- Nb4Au in C2/m: r²SCAN mean distance from the Au site to its 14 nearest neighbours 3.056 Å